First-principles data

Crystal & Symmetry & System & Method & Result \\
\hline
Cu2ZnGeTe4 & I-42m & - & r²SCAN & shear modulus G 26 GPa; Young's modulus E 68 GPa \\
Cs2MgSnTe4 & I-42m & - & strained cells' stresses (r²SCAN) & longitudinal modulus C$_{L}$ as entered in AMSET 29 GPa \\
Sr$_{2}$La$_{2}$O$_{5}$(1 3 0) surface & Cmcm & - & r²SCAN & γ$_{surf}$ 0.7 J/m2 \\
Na$_{3}$CdIn & P2$_{1}$/m & - & r²SCAN & calculated E$_{gap}$ 0.0 eV \\
Nb2NiSi2 & C2/m & (001) surface, no spin & r²SCAN & γ$_{surf}$ 2.4 J/m2 \\
CdSiN2 & Pna21 & - & Boltzmann equation in r²SCAN+rVV10 & anisotropy factor κ$_{lat}$(max)/κ$_{lat}$(min) at T = 300 K from the BTE with the r2SCAN meta-GGA 1.20; minimum principal component of κ$_{ph}$(300 K) from the BTE at the r²SCAN level 24.83 W/(m·K); mean relative phonon linewidth at 300 K (dispersion-corrected r2SCAN) 0.8 %; average lattice thermal conductivity at 300 K from the Boltzmann transport equation with r2SCAN 27.69 W/(m·K) \\
Sc$_{4}$Zn & I4/mmm & - & GGA-PBEsol & volume 22 A^3/atom \\
β1-Mg$_{3}$In & - & - & r²SCAN & D$_{calc}$ 3.51 g/cm^3; formation energy ΔE$_{cp}$ relative to the most competing phases -9 meV/atom; cohesive energy 2.00 eV per atom; D(E$_{F}$) 0.40 per eV per atom \\